DFT results

| formula | symmetry | method | result |
|---|---|---|---|
| BeSb2F12 | P1, triclinic | r2SCAN+rVV10 | overall nucleus-to-nucleus thickness of the 2D sheet 7.25 Å; basal spacing of the crystal 8.12 Å; shortest interlayer contact 2.82 Å |
| C5H5N2NaO4 | P-1, triclinic | r2SCAN+rVV10 | overall nucleus-to-nucleus thickness of the 2D sheet 10.19 Å; basal spacing of the crystal 9.47 Å; shortest interlayer contact 1.92 Å |
| Nb3VS8 | R-3m, rhombohedral | r2SCAN+rVV10 | overall nucleus-to-nucleus thickness of the 2D sheet 3.05 Å; lattice strain on going from bulk to free-standing monolayer 0.0 %; basal spacing of the crystal 6.02 Å; shortest interlayer contact 3.57 Å |
| CuPSe3 | R-3, rhombohedral | r2SCAN+rVV10 | overall nucleus-to-nucleus thickness of the 2D sheet 3.27 Å; basal spacing of the crystal 6.59 Å; shortest interlayer contact 3.89 Å |